compound & symmetry & system & functional & remark & result \\
\hline
a stack of MoSe2, WSe2 and WSe2 (bottom to top) in AbA BaB CbC stacking & - & sites lettered from the bottom, anions in capitals, strained to a common lattice & r²SCAN+rVV10 & not checked against measurements & zone-center VBM energy with the top-side vacuum level set to zero -5.107 eV; layer 1 contribution to the VBM (layers counted from the bottom) 16 %; layer 2 contribution to the VBM (layers counted from the bottom) 62 %; layer 3 contribution to the VBM (layers counted from the bottom) 22 %; conduction band edge at K with respect to the vacuum level above the slab -3.919 eV; layer-projected weight of the conduction band minimum (CBM) on layer 1 from the bottom 100 % \\
antipolar o-Hf0.5Zr0.5O2 (Pbca) with 6.25% Al cation substitution compensated by 1.56% vacancies on the O sublattice & - & +1% biaxial strain relative to the polar phase's (111) plane, lowest-energy orientation for this phase, one Hf15Zr15Al2O63 SQS cell & DFT (r2SCAN) & not checked against measurements & calculated VBM–CBM gap (counting any defect levels) 4.3 eV \\
the reaction CH3NC* → CH2NC* + H* on Sc/Si-terminated ScSi(010) (axes c < a < b) & - & - & harmonic transition-state theory on rev-vdW-DF2 & this method missed its lab check on barriers & log₁₀ of the forward rate constant kf (s⁻¹) at 200 °C 3.4; log₁₀ of the forward rate constant kf (s⁻¹) at 300 °C 5.0; log₁₀ of the forward rate constant kf (s⁻¹) at 400 °C 6.2; log10 of the reverse rate constant in s⁻¹ at 300 °C, per site at unit coverages 7.1 \\
aqueous etch step in which water breaks the Si-H bond of SiGe (modeled as the cluster Si(GeH3)(OH)2-H) & - & associative reaction in pure water with 3 more waters included explicitly & ωB97M-V/C-PCM//B3LYP-D4 & this method missed its lab check; in ωB97M-V/SMD it lies below a neighboring minimum, so is no barrier from that side & free energy of activation from the separated reactants to the first transition state at 25 °C (Si–O bond formation with 2 hydrogen transfers) 87.2 kJ/mol \\
low-density amorphous structure of InGaZnO4 at 4.75 grams per cubic centimetre & - & O atom (bonded to 2 In and 2 Zn; 2.65 Å from the defect) at an O vacancy holding two H (charge +2; as one H on metal and a hydroxyl; the missing O was bonded to 2 In, 1 Ga and 1 Zn; nearest metals Zn at 2.0 Å, Ga at 2.1 Å, In at 2.6 Å, In at 2.7 Å and Ga at 3.3 Å) & DFT (r2SCAN) & such values missed their lab check; a learned potential made the glass & ¹⁷O quadrupolar coupling constant C_Q -2.81 MHz; asymmetry ηQ of the quadrupole coupling tensor 0.55 \\
a free-standing (111) film of 5 cation layers cut from cubic P-43m ZrO2 & - & at -1.5% biaxial strain, bare, held to its symmetry & r²SCAN+rVV10 & not checked against measurements; keeps its phase only while its symmetry is held; the k-mesh can miss a band edge & electron affinity of the P+ face measured from the bulk EC 3.05 eV; electron affinity from the bulk CBM at the negative polar surface 3.13 eV \\
monoclinic HfO2 & - & vanadium-on-hafnium substitution, spin state with total moment 1 μB for defect charge 0 and 2 μB for defect charge -1 & hybrid DFT (HSE06) & such values missed their lab check & energy released on relaxing charge state 0 from the equilibrium geometry of charge state -1 to its own 1.06 eV; Huang–Rhys factor on the q = 0 potential energy surface, starting from the q = -1 structure 22; 1D effective phonon energy ħΩ, charge 0, 0/-1 CCD 42 meV; energy released on relaxing charge state -1 from the equilibrium geometry of charge state 0 to its own 1.20 eV; Huang–Rhys factor on the q = -1 potential energy surface, starting from the q = 0 structure 26; 1D effective phonon energy ħΩ, charge -1, 0/-1 CCD 41 meV \\
substitutional Cd on the Al site at the 180° domain wall lying in the (10-10) plane of wurtzite AlN & - & IDB* zigzag wall, q = -1, 93 Å² of wall per defect, wall kept planar as it moves & r²SCAN+rVV10 & not checked against measurements; uncorrected for its images' field, which can attract the wall & energy barrier for the domain wall to step through the defect in the easier direction 3.285 eV; domain-wall step barrier through the defect, harder direction 3.578 eV; maximum cumulative energy rise as the domain wall passes the defect, easier direction 3.564 eV; Ea for domain-wall motion past the defect (overall, hard direction) 3.613 eV \\
amorphous In-Ga-Zn-O (In:Ga:Zn = 1:3:2) & - & O atom (bonded to 1 In, 1 Ga and 1 Zn at 1.84 to 2.13 Å), pristine, quenched model 1 & r²SCAN with semicore states & such values missed their lab check; a learned potential made the glass & ¹⁷O quadrupolar coupling constant C_Q 3.40 MHz \\
single antimony solute atom on a substitutional site 1.2 Å below the (110) surface of copper & - & antimony relaxes away from the ideal site & rev-vdW-DF2 & - & vertical position of Sb above the clean surface's outermost atoms 1.24 Å; Sb offset from the lattice site 2.40 Å; nearest Sb–Cu separation 2.56 Å; Bader charge on Sb 0.05 e; maximum host-atom displacement 0.06 Å \\
transfer of CH3 from adsorbed Si(CH3)2(OC(CH3)(CHC(CH3)(O))) to the Co(0001) surface to leave adsorbed Si(CH3)(OC(CH3)(CHC(CH3)(O))) & - & - & rev-vdW-DF2 & this method missed its lab check & forward activation barrier from the adsorbed reactant 0.53 eV \\
gas-phase dissociation In(allyl)Me⁺ → InMe⁺ + allyl & - & - & ωB97M-V//ωB97X-D3(BJ) & not checked against measurements & dissociation energy D_0 2.03 eV \\
gas-phase reaction SnH2(OH2) → SnH2 + H2O & - & - & PBE0-D3(BJ) & not checked against measurements & bond dissociation enthalpy at 298 K 50.7 kJ/mol; molar reaction entropy Δ_rS_m at 298 K and 1 bar 115 J/(mol K) \\
4H-SiC & - & C_{Si}–H_{i} pair, 4H polytype, charge 0, spin 1/2, on the hexagonal site of Si, about Cs symmetry, nucleus: C with 1 C at 1.57 Å and 3 Si at 1.91 to 2.00 Å, 1.57 Å from the atom with the most spin & PBEsol on HSE06 geometries & - & isotropic ¹³C hyperfine coupling constant -14.0 MHz; dipolar part of the ¹³C hyperfine interaction, (A∥ − A_iso)/2 -1.04 MHz; spin-up minus spin-down electron count in the atom's Voronoi cell 0.014 electrons \\
a-Al2O3 (7.2 OH/nm²) & - & tricarbonyl(trimethylenemethane)ruthenium adsorbed, surface cell area 1.11 nm² & HSE06-D3(BJ)//r²SCAN+rVV10 & not checked against measurements; one patch of a glass that a learned potential made; the slab has a lower form & E_ads of the molecule (negative = bound) -0.84 eV \\
Ge(100)-(2×1), with one OH and one H on each dimer, and every OH on the same side of the row & - & etch step (*Ge)2(*GeH)Ge(OH) + HF(g) + H2O(g) → (*Ge)2(*GeH)GeF + H2O(g) + H2O(g) (HF replacing OH, with H2O as the proton's relay), at a site where one Ge atom starts bonded to O at 1.80, Ge at 2.44, Ge at 2.45, Ge at 2.51 Å, 1.28 nm² cell & r²SCAN+rVV10 & - & ZPE correction to the activation energy from the adsorbed state -0.03 eV; ΔZPE of the transition state relative to the separated reactants 0.17 eV; ZPE correction to the coadsorption energy of the two reactant molecules before reaction 0.20 eV; reaction ZPE change, ΔZPE_rxn (separated products minus separated reactants) 0.02 eV \\
gas-phase dissociation Au(NH3)⁻ (in loosely held pieces) → Au⁻ + NH3 & - & - & ωB97M-V//ωB97X-D3(BJ) & not checked against measurements; unsure, as CCSD(T) disagrees & dissociation energy D_0 0.29 eV \\
Ru & P6_3/mmc & B_{i}, lowest-energy site, B coordinated by 6 Ru & DFT (r2SCAN) & rough, from a coarse k-mesh & V_rel 8.7 Å³ \\
initially clean Mo(110) after adsorption of 3.6 Br atoms per nm² & - & 0.84 nm² supercell & r²SCAN+rVV10 & - & broken backbonds per supercell 0.0 \\
Si-I & - & Zr_{i}, charge +1, spin 3/2, about Td symmetry, nucleus: Zr with 10 Si at 2.52 to 2.81 Å, part of the defect and with the most spin & r²SCAN on HSE06 geometries & - & spin-up minus spin-down electron count in the atom's Voronoi cell 0.830 electrons \\
the reaction MoNCl2* → MoNCl* + Cl* on Mo/N-terminated β-Mo2N(001) & - & - & harmonic transition-state theory on rev-vdW-DF2 & this method missed its lab check on barriers & log₁₀ of the forward rate constant kf (s⁻¹) at 200 °C 8.5; log₁₀ of the forward rate constant kf (s⁻¹) at 300 °C 9.3; log₁₀ of the forward rate constant kf (s⁻¹) at 400 °C 9.8; log10 of the reverse rate constant in s⁻¹ at 300 °C, per site at unit coverages 6.9 \\
MeOH adsorbed on bare α-quartz SiO2(0001), closed by siloxane bridges & - & molecularly adsorbed at 0.70 per nm² & r²SCAN+rVV10 & - & surface deformation energy 0.00 eV; E_def(adsorbate) 0.00 eV; interaction energy of adsorbate and substrate frozen in their adsorbed geometries -0.28 eV; non-local dispersion part of the adsorption energy -0.13 eV; zero-point vibrational energy difference upon adsorption 0.03 eV; highest harmonic wavenumber of the adsorbate 3816 1/cm \\
dissociation of adsorbed CCCC into 2 adsorbed C2 on the Al/Sc-terminated Al3Sc(111) surface & - & - & r²SCAN+rVV10//rev-vdW-DF2 & the same calculation in rev-vdW-DF2 missed its lab check & forward activation barrier from the adsorbed reactant 0.70 eV \\
HfZrO4 & Pc & Si on Hf's site next to a vacancy of O, polar orthorhombic phase, Hf and Zr in alternate (001) planes, charge -2, on the O site with 2 Hf at 2.04 to 2.13 Å and 1 Zr at 2.17 Å, atom: Si with 2 O at 1.73 to 1.74 Å, 1 Zr at 2.81 Å and 1 Hf at 2.89 Å, part of the defect & HSE06 ΔSCF on r²SCAN geometries & such values missed their lab check; the frozen core may make Si's shifts 10 to 20% too large & Si 2p BE shift referenced to the silicon-on-hafnium defect with charge 0 -3.35 eV \\